Crystal	System	Method	Remark	Result
scission of surface-bound Mo(C2H4)I3 into surface-bound MoI3 and C2H4 on Mo(110)	-	RPBE//rev-vdW-DF2	this method puts whole depositions too far uphill; a bond is so stretched that an adsorbate may be little more than its pieces	reaction energy (each species adsorbed separately) -0.40 eV
elementary step CoH(PF3)* → Co(PF3)* + H* at the Co/Si-terminated (100) surface of CoSi	-	rev-vdW-DF2	this method puts whole depositions too far uphill	reaction energy (each species adsorbed separately) 0.43 eV
amorphous Si3N4 with 4.3 NH2 and 4.3 NH per 100 Å² of surface	reaction NH2* + APTES → C9H22NO3Si* + NH3 (APTES = (3-aminopropyl)triethoxysilane), 1.16 nm² cell	HSE06-D3(BJ)//r²SCAN+rVV10	not checked against measurements; its edge-sharing tetrahedra may be unusually reactive; one patch of a glass that a learned potential made; the slab has a lower form	reaction energy (from the separated reactants to the adsorbed products) -1.40 eV; reaction energy (from the separated reactants to the separated products) -0.92 eV; desorption energy of the gaseous product 0.48 eV
Au(111) with 0.9 Br per nm² on its terrace	etch step *Au + *Br → AuBr(g) (the Au is an adatom, and takes Br from the terrace), 1.16 nm² cell	rev-vdW-DF2//r²SCAN+rVV10	not checked against measurements; another form of the site takes a further ligand with no barrier	reaction energy (to the separated products) 2.08 eV; reaction energy (to the adsorbed products, before desorption) -0.25 eV
SiO2 (amorphous, Si:OH = 6:1, model formula Si36O75H6)	reaction Si-O + H2O → Si-OH + H-O of one molecule with one Si-O bond, mean over 3 typical bonds	PBE0-D3(BJ) on r²SCAN+rVV10 geometries	the same calculation in r2SCAN+rVV10 missed its lab check on reaction energies; the glass is a bond-switching model	reaction energy (from the free gas and the empty glass, negative if favourable) 0.20 eV
CH3NH* → CH3* + NH* on Al/Rh-terminated RhAl(110)	-	rev-vdW-DF2	not checked against measurements	reaction energy (each species adsorbed separately) -0.11 eV
*Ta(NH2)F → *Ta(HF)(NH) on ε-TaN(10-11) (N-terminated)	-	rev-vdW-DF2	this method puts whole depositions too far uphill	reaction energy (each species adsorbed separately) 2.13 eV
the reaction CCN* → C2* + N* on Si-terminated MnP-type RhSi(011) (axes b < a < c)	-	r²SCAN+rVV10//rev-vdW-DF2	not checked against measurements	reaction energy (each species adsorbed separately) 1.24 eV